Simulation summary

## methylated amorphous SiO2 (a model of SiOCH), with 2.8 Si-CH3 and 1.4 OH per nm², trimethylamine adsorbed, 1.45 nm² cell, gas at 10 Pa
transition-state theory on r2SCAN+rVV10 results
remark: not checked against measurements; one patch of a glass that a learned potential made; the slab may have a lower form
log10 of the equilibrium fractional coverage by the intact molecule at 250 °C, ignoring reactions: -5.0

## pristine amorphous Al2O3, tetrakis(ethylmethylamido)hafnium adsorbed, 1.11 nm² periodic slab, gas held at 10 Pa
transition-state theory on optB88-vdW//r2SCAN+rVV10 results
remark: not checked against measurements; crowded by its periodic images; includes a rearrangement of the surface; one patch of a glass that a learned potential made
log10 of the equilibrium fractional coverage by the intact molecule at 250 °C, ignoring reactions: 0.0

## clean Ru(0001) surface, tetrakis(dimethylamido)hafnium adsorbed on a full inhibitor layer of iodoethane (bound by EtI → C2H4* + I* + ½ H2; 2.5 per nm²), less one molecule per cell,, 1.57 nm² periodic slab, gas held at 10 Pa
transition-state theory on r2SCAN+rVV10 results
remark: not checked against measurements; the inhibitors move aside, over an unknown barrier; with estimated vibrations
log10 of the equilibrium fractional coverage by the intact molecule at 250 °C, ignoring reactions: -6.3

## clean W(110) surface, tetrakis(dimethylamido)hafnium adsorbed on a full inhibitor layer of iodoethane (bound by EtI → C2H4* + I* + ½ H2; 2.7 per nm²), less one molecule per cell,, 1.48 nm² periodic slab, gas held at 10 Pa
transition-state theory on rev-vdW-DF2//r2SCAN+rVV10 results
remark: not checked against measurements; the reference layer relaxed to a lower form; with estimated vibrations
log10 of the equilibrium fractional coverage by the intact molecule at 250 °C, ignoring reactions: -7.9

## amorphous Si3N4, surface groups: 4.3 NH2/nm² + 4.3 NH/nm², methanesulfonic acid adsorbed, 1.16 nm² periodic slab, gas held at 10 Pa
transition-state theory on r2SCAN+rVV10 results
remark: not checked against measurements; one patch of a glass that a learned potential made; the slab has a lower form
log10 of the equilibrium fractional coverage by the intact molecule at 250 °C, ignoring reactions: -3.0

## bare Cu(111), trimethylaluminium adsorbed on a full inhibitor layer of butanethiol (bound by BuSH → C4H9S* + ½ H2; 6.1 per nm²), less one molecule per cell,, 1.48 nm² cell, gas at 10 Pa
transition-state theory on rev-vdW-DF2//r2SCAN+rVV10 results
remark: not checked against measurements; with estimated vibrations
log10 of the equilibrium fractional coverage by the intact molecule at 250 °C, ignoring reactions: -10.2

## clean TiN(100), tetrakis(dimethylamido)hafnium adsorbed on a full inhibitor layer of aniline (bound by aniline → C6H6N* + ½ H2; 4.5 per nm²), less one molecule per cell,, 1.78 nm² periodic slab, gas held at 10 Pa
transition-state theory on r2SCAN+rVV10 results
remark: not checked against measurements; with estimated vibrations
log10 of the equilibrium fractional coverage by the intact molecule at 250 °C, ignoring reactions: -9.3